Calculated properties

In (space group R-3m) by DFT-PBEsol → out-of-plane (c-axis) ρλ product 6.759 10⁻¹⁶ Ω m²
Ca<sub>2</sub>CuAl<sub>3</sub> (space group R-3m) by DFT-r2SCAN → out-of-plane (c-axis) ρλ product 16.10 10⁻¹⁶ Ω m²
LaYAl<sub>2</sub> (space group P4/mmm) by DFT-r2SCAN → out-of-plane (c-axis) ρλ product 27.47 10⁻¹⁶ Ω m²
SrSn<sub>5</sub> (space group P6/mmm) by DFT-PBEsol → out-of-plane (c-axis) ρλ product 17.34 10⁻¹⁶ Ω m²
AgLaSn (space group P6<sub>3</sub>/mmc), lattice fixed to that of MgLaSn by DFT-PBEsol → out-of-plane (c-axis) ρλ product 14.86 10⁻¹⁶ Ω m²
HfGaSe (space group P4/nmm) by DFT-r2SCAN → out-of-plane (c-axis) ρλ product 89.90 10⁻¹⁶ Ω m²
Zr<sub>2</sub>InMg (space group P4/mmm), lattice fixed to that of Zr<sub>2</sub>InAl by DFT-r2SCAN (remark: doubtful) → out-of-plane (c-axis) ρλ product 24.79 10⁻¹⁶ Ω m²
LaSc<sub>2</sub>Si<sub>3</sub> (space group P4/mmm) by DFT-r2SCAN → out-of-plane (c-axis) ρλ product 10.88 10⁻¹⁶ Ω m²